cubic In3GaN4 (No. 215) | SCAN+rVV10 | mixing enthalpy with respect to F-43m GaN and F-43m InN 32.44 meV per atom